Simulation summary

CCSD(T) with measured sublimation enthalpies run on reaction 1/2 [RhCl(CO)2]2(g) + O2(g) → Rh(s) + 2 CO2(g) + 1/2 Cl2(g) finished: ΔH(298 K) of reaction = -3.96 eV
ωB97M-V with measured sublimation enthalpies run on MoF₆ (g) + 3 HCHO (g) = Mo (s) + 3 CO (g) + 6 HF (g) (remark: this method missed its lab check) finished: ΔH(298 K) of reaction = -0.54 eV
CCSD(T) with measured sublimation enthalpies run on reaction Ir(CH2CHCHCH2)Cp(g) + 18 HCOOH(g) → Ir(s) + 27 CO(g) + 29/2 H2(g) + 9 H2O(g) finished: ΔH(298 K) of reaction = 13.68 eV
CCSD(T) with measured sublimation enthalpies run on reaction Ru(MeCp)2(g) + 12 HCOOH(g) → Ru(s) + 24 CO(g) + 19 H2(g) finished: ΔH(298 K) of reaction = 17.44 eV
CCSD(T) with measured sublimation enthalpies and rev-vdW-DF2's formation energy of the solid run on reaction MoCl₅(g) + 13/4 SiH₄(g) → MoSi₂(s) + 5/4 SiCl₄(g) + 13/2 H₂(g) finished: ΔH(298 K) of reaction = -6.93 eV